DFT results

| crystal | space group | case | method | result | observed |
|---|---|---|---|---|---|
| ScCsSe2 | #166 | - | PBE | volume 29.7 Å³ per atom | - |
| VMnO3 | #148 | - | PBE | formation energy -1.97 eV per atom | - |
| BiAgK2 | #63 | - | r2SCAN+rVV10 | formation energy -0.40 eV per atom | - |
| ordered Zr0.5Ti0.5S2 | #10 | - | a calculation of effective masses (r2SCAN on HSE06+D3's structure, without spin-orbit coupling) | mean hole mass 0.52 mₑ; hole mass in the lightest direction 0.20 mₑ; hole mass in the heaviest direction 2.32 mₑ; density-of-states mass of the holes 1.34 mₑ; holes' distance to the next band at their edge 0.22 eV; holes' least distance to the next band, among the states near their edge 0.14 eV | - |
| CoLaO3 | #2 | transition: Curie | r2SCAN+U fit to orders | mean-field Curie temperature by the fit to orders 384 K; Curie-Weiss temperature by the fit to orders 384 K; magnon bandwidth by the fit to orders 71 meV; spin-wave stiffness by the fit to orders 318 meV Å² | CoLaO3 (R-3c): Curie-Weiss temperature = -310 K (magnetic susceptibility) |
| YbClF | P4/nmm | - | HSE06 | calculated least direct gap 3.24 eV | - |
| Ge2H3Cl2 | #146 | - | r2SCAN+D4 | volume 20.1 Å³ per atom | - |
| BaSi3P2S4 | #5 | - | r2SCAN+rVV10 | volume 22.7 Å³ per atom | - |